{"formula": "antifluorite Li2Te", "sg": "Fm-3m", "xc": "MS2", "formation energy [eV per atom]": -1.09, "expt.": "formation enthalpy -85 kcal/mol (298 K)"}
{"formula": "Al2SiO4(OH)2", "sg": "Pnma", "xc": "rev-vdW-DF2", "elastic constant C33 [GPa]": 260, "elastic constant C44 [GPa]": 107, "elastic constant C66 [GPa]": 93.7}
{"formula": "tetragonal BH4K", "xc": "BLYP", "formation energy [eV per atom]": -0.46, "expt.": "BH4K (Fm-3m): formation enthalpy -220 kJ/mol"}
{"formula": "9R-BaO3Ru", "sg": "R-3m", "xc": "PBE", "remark": "the same as without the splitting, since it is a metal in PBE", "highest phonon at Γ with LO-TO splitting [cm⁻¹]": 615}
{"formula": "GaPd2Zr", "sg": "Fm-3m", "xc": "r2SCANh", "volume [Å³ per atom]": 16.4}
{"formula": "Fe2GaMn", "sg": "Fm-3m", "xc": "r2SCAN+D3", "remark": "in its own antiferromagnetic order", "magnetic moment [μB per atom]": 0.00}
{"formula": "BaF4Zn", "sg": "Cmc21", "xc": "LAK", "bulk modulus [GPa]": 65}
{"formula": "Bi12GeO20", "sg": "I23", "case": "on the r2SCAN structure", "xc": "TASK", "calculated least direct gap [eV]": 4.17}